Calculated properties

- Po3Se2S4 (space group P1): r2SCAN+D3(BJ) average nearest-neighbor distance for sulfur atoms 2.174 Å
- Al$_2$Co$_3$B$_2$ (space group Cmmm, orthorhombic): PET-OMat-S (machine-learned potential) arithmetic mean of the Voigt and Reuss shear moduli 93.31 GPa, modulus of elasticity (Hill average) 240.5 GPa, Poisson's ratio ν$_H$ in the Hill approximation 0.289, longitudinal sound speed in the polycrystalline material 7.178 km s⁻¹, transverse wave speed c$_T$ in a polycrystalline solid 3.912 km s⁻¹, elastic-constant Debye temperature T$_D$ 606.7 K
- ordered Sn$_{0.5}$Ge$_{0.5}$ (space group P3m1, trigonal), +1.5% (11$\bar{2}$0) biaxial strain: GFN1-xTB (tight binding) (remark: without LO-TO splitting) maximum zone-center phonon frequency (no LO-TO splitting) 257 cm-1
- Cd$_2$PbSrO$_2$S$_2$ (space group P3m1, trigonal): r2SCAN+rVV10 volume 21 Å^3/atom
- CuCdGaTe3 (space group Cm): MACE-MPA-0 (machine-learned potential) heat of formation -0.4 eV atom⁻¹
- SnAl$_3$Ru$_4$ (space group Im$\bar{3}$m, cubic): DFT-PBEsol density of states within about 0.4 eV of the Fermi energy 0.684 states/eV per atom, arithmetic mean of the Voigt and Reuss shear moduli 112.3 GPa, modulus of elasticity (Hill average) 287.7 GPa, highest Γ-point phonon frequency of the simulation cell 326.9 cm-1, ΔE$_{mix}$ vs. Pm$\bar{3}$m RuAl and Pm$\bar{3}$m RuSn 6.511 meV atom⁻¹, Poisson's ratio ν$_H$ in the Hill approximation 0.281
- AgPb2Br5 (space group C2/c), at 0.5 GPa: DFT (r2SCAN) lowest q = 0 optical phonon frequency ν$_{opt}$ (minus sign if imaginary) 22.84 cm-1, direction-averaged optical dielectric constant 5.538, direction-averaged n(0) 2.353
- SnLa$_2$CaO$_6$ (space group R3, rhombohedral): DFT-PBEsol ε(0) 21